Computed values

* STeZn2 (I-42d), temperature: 300: r2SCAN lattice thermal conductivity along the c axis at 300 K (BTE, r2SCAN) 14.54 W/m·K
* Hf3O8Sn (P1), temperature: 300: r2SCAN lattice thermal conductivity along the c axis at 300 K (BTE, r2SCAN) 7.26 W/m·K
* Sc2SnTe4 (C2/m), temperature: 300, grain: 50: r2SCAN lattice thermal conductivity along the c axis at 300 K (BTE, r2SCAN) 1.49 W/m·K, r2SCAN lattice thermal conductivity for 50 nm grains normalized to the bulk value at 300 K 67.3 %
* Na2Si2O5 (Pbcn), temperature: 300: r2SCAN lattice thermal conductivity along the c axis at 300 K (BTE, r2SCAN) 2.52 W/m·K